Simulation summary

outward migration of boron at the Ru(101̄5) stepped surface, 1.0 B atoms/nm², from its most stable site 2.15 to 4.3 Å deep to that up to 2.15 Å deep by BEEF-vdW on rescaled rev-vdW-DF2 geometries (remark: not checked against measurements; not the effective barrier, as the route passes a lower minimum that would trap the atom) => energy of the saddle point relative to the starting site (without zero-point energy) 1.53 eV
O diffusing outward at the Si-terminated (112) surface of MoSi₂ (tetragonal), the most weakly bound atom of an adsorbed layer of 9.7 O atoms/nm² (8 per cell), with the others left on the surface, from its most stable site 2.15 to 4.3 Å deep to that up to 2.15 Å deep by RPBE on rescaled rev-vdW-DF2 geometries (remark: not checked against measurements; the layer reconstructs the surface, and other reconstructions may be lower; a lower minimum on the inner side makes the barrier from there higher; not the effective barrier, as the route passes a lower minimum that would trap the atom) => energy of the saddle point relative to the starting site (without zero-point energy) 0.52 eV